HfCs$_{2}$Cl$_{4}$Br$_{2}$ (C2/m), biaxial ε$_{∥}$ = +3%, (100) plane by GGA-PBEsol → static dielectric constant 8.0
SnAu$_{2}$S$_{3}$ (Cc) by GGA-PBEsol (remark: doubtful) → static dielectric constant 18.7
CsGeSe$_{3}$ (P-1) by GGA-PBEsol → static dielectric constant 12.4
cubic CaSiF₆ (Fm3̄m, No. 225), in the unit cell of CaTiF₆ by LDA → static dielectric constant 6.0
TaNO (C2/m), biaxial ε$_{∥}$ = -1.6%, (001) plane by GGA-PBEsol → static dielectric constant 32.1
MoYN$_{3}$ (Ama2), biaxial ε$_{∥}$ = +1.5%, (010) plane by r²SCAN → static dielectric constant 27.8
WScBaNaO$_{6}$ (F-43m) by GGA-PBEsol → static dielectric constant 81.9
AlZnMgCuS$_{4}$ (I-4) by r²SCAN → static dielectric constant 7.6